When the reaction [C4H10O3P]H* + Ru(EtCp)2 → [C4H10O3P]Ru(EtCp)* + EtCpH (Ru(EtCp)2 = bis(ethylcyclopentadienyl)ruthenium) at a full inhibitor layer of butylphosphonic acid (bound by BuPO3H2 + OH* → PC4H10O3* + H2O; 4.5 per nm²), less one molecule per cell, on hydroxylated m-ZrO₂(-111) with 4.5 bridging OH/nm² (1.33 nm² cell) is calculated with HSE06-D3(BJ)//r2SCAN+rVV10 (remark: not checked against measurements; the reference layer relaxed to a lower form), the ΔE_rxn (separated reactants → adsorbed products) is 1.24 eV and the ΔE, separated reactants → separated products is 2.16 eV. When the reaction CH3CNCH2* → CH2CNCH2* + H* on Al/Rh-terminated RhAl(110) is calculated with optB88-vdW//rev-vdW-DF2 (remark: not checked against measurements), the Δ_rE for separately adsorbed species is -0.08 eV. We ran HSE06-D3(BJ)//r2SCAN+rVV10 on the reaction Si-H* + MoOCl4 → Si-(MoOCl4·H)* on (101)-oriented α-cristobalite SiO₂ with surface Si–H species at an areal density of 4.9 nm⁻² (1.63 nm² cell) (remark: not checked against measurements) and found that its ΔE_rxn (separated reactants → adsorbed products) is -0.84 eV. When the reaction CHCO* → CHC* + O* on Ni(111) is calculated with rev-vdW-DF2 (remark: not checked against measurements), the Δ_rE for separately adsorbed species is -0.09 eV.